First-principles data

1. Hf4 N4 Ta1 (space group I4/m, No. 87), strontium dissolved at low concentration: r2SCAN meta-GGA solution energy of Sr 2.52 eV, ΔH_sol(Sr) at saturation 2.52 eV, Sr-induced volume change per dopant atom 8.1 Å^3
2. RuP3 (space group P-1): the study of doping limits (r2SCAN, against HSE06's band edges) n-type doping limit below the conduction band minimum -0.70 eV, p-type Fermi level limit above Ev -0.31 eV
3. Se3 Sn1 (space group Cmcm, No. 63), (151) facet: r2SCAN+rVV10 (remark: perhaps lowered by a distortion) surface energy 0.14 J/m^2
4. Ge1 Pb3 Se4 (space group Pm-3m, No. 221): QSGW Eg^dir (QSGW) 0.28 eV
5. Al1 Mg4 Sc3 (space group P4mm, No. 99): r2SCAN meta-GGA surface energy of the most stable facet and termination 1.02 J/m^2
6. Al27BiP26 (space group F-43m), carriers: holes: HSE06 with spin-orbit coupling where it matters, averaged at 300 K, over all directions average hole effective mass (HSE06) 0.71 m_e
7. Y5Cu2Bi (space group I4/mcm): r2SCAN meta-GGA formation energy per atom -0.41 eV per atom
8. Hf9Mo4Si (space group P63/mmc), (11-20) surface: r2SCAN meta-GGA surface energy 2.27 J/m^2
9. O11 Ra4 Sn4 (space group Amm2, No. 38): r2SCAN meta-GGA formation energy per atom -2.28 eV per atom
10. Hf2 Te3 (space group R-3, No. 148), (10-11) facet: r2SCAN meta-GGA surface energy 0.58 J/m^2
11. As1 Au2 P2 (space group C2/m, No. 12): r2SCAN meta-GGA mass density 8.78 g/cm³, E_hull (compound itself excluded from the hull) -31 meV per atom, E_coh 3.45 eV per atom, total density of states (TDOS) at EF 0.01 per eV per atom
12. Tb2Er3Ge4 (space group P21/c): r2SCAN meta-GGA compression modulus 79 GPa
13. Sr6HfO8 (space group Fm-3m): HSE06 hybrid DFT low-frequency dielectric constant 13.6
14. B2 Mg1 O6 Zr1 (space group R-3, No. 148): G0W0 with spin-orbit coupling computed VBM–CBM gap 7.25 eV
15. TiAuAl (space group P63/mmc): r2SCAN meta-GGA average volume per atom 16.4 Å³/atom
16. F6 Mg1 Rb2 Zn1 (space group Fm-3m, No. 225): r2SCAN meta-GGA mass density 4.57 g/cm³, E_hull (compound itself excluded from the hull) 1 meV per atom, E_coh 4.17 eV per atom
17. beta-Al₂TiO₅, (011) facet: r2SCAN+rVV10 ionization energy 7.19 eV
18. Ga2 Mg4 N1 (space group I4₁/amd, No. 141): r2SCAN meta-GGA total magnetic moment per atom 0.00 Bohr magnetons per atom
19. Ag6 Au1 Sn1 (space group Pmm2, No. 25), (010) facet: r2SCAN+rVV10 surface energy 1.13 J/m^2
20. C1 Li1 Na1 O3 (space group P-62m, No. 189): HSE06 hybrid DFT computed VBM–CBM gap 6.32 eV
21. Li5 O8 Ti3 (space group R-3m, No. 166): r2SCAN meta-GGA compression modulus 129 GPa
22. Ga3 N4 Sc1 (space group Cm, No. 8), interstitial Au: r2SCAN, against HSE06's band edges deepest defect level measured from the nearest band edge 0.55 eV
23. Au1 Ba1 Ga1 (space group P6₃/mmc, No. 194): r2SCAN meta-GGA total magnetic moment per atom 0.00 Bohr magnetons per atom
24. Sc2GeTe4 (space group C2/m): r2SCAN meta-GGA computed direct band gap 0.91 eV